Computed values

one Ta adatom on free-standing monolayer h-BN with a four-atom hole (one N and its three neighbours) whose 6 rim atoms each carry one H, adsorbed state, relaxed / r2SCAN+rVV10 (remark: this method missed its lab check) / distance from the sheet's mid-plane 1.54 Å
one K atom on free-standing single-layer h-BN with a one-ring hole of six atoms, mono-H-terminated at its 6 rim atoms, at the energy maximum along the penetration reaction coordinate / r2SCAN+rVV10 / distance from the sheet's mid-plane 0.06 Å / net atomic charge of K from Bader analysis 0.77 e / Hirshfeld spin population of K, N↑ − N↓ 0.17 Bohr magnetons / N↑ − N↓ 1 Bohr magnetons / closest K–H distance 2.30 Å / closest K–B distance 2.80 Å